{"compound": "Ti2N2BrCl", "space_group": "Pmm2", "method": "r²SCAN+rVV10", "electron occupation of the 3p subshell per chlorine atom": 5.4, "centroid of the occupied Cl 3p PDOS (E_VBM = 0) [eV]": -3.02}
{"compound": "HfZr3Sn2", "space_group": "P-4m2", "method": "DFT (r2SCAN)", "electron occupation of the 5p subshell per tin atom": 3.1, "occupied Sn 5p band center relative to the Fermi level [eV]": -2.65}
{"compound": "C12H11Cl2HgNO3", "space_group": "P-1", "method": "r²SCAN+rVV10", "electron occupation of the 2p subshell per carbon atom": 2.7, "centroid of the occupied C 2p PDOS (E_VBM = 0) [eV]": -5.27, "electron occupation of the 2p subshell per oxygen atom": 4.3, "centroid of the occupied O 2p PDOS (E_VBM = 0) [eV]": -4.63, "electron occupation of the 3p subshell per chlorine atom": 5.6, "centroid of the occupied Cl 3p PDOS (E_VBM = 0) [eV]": -1.99}
{"compound": "Ti4Pb2O9F2", "space_group": "C2/m", "method": "DFT (r2SCAN)", "electron occupation of the 2p subshell per oxygen atom": 4.9, "centroid of the occupied O 2p PDOS (E_VBM = 0) [eV]": -2.43, "electron occupation of the 2p subshell per fluorine atom": 5.6, "centroid of the occupied F 2p PDOS (E_VBM = 0) [eV]": -3.63}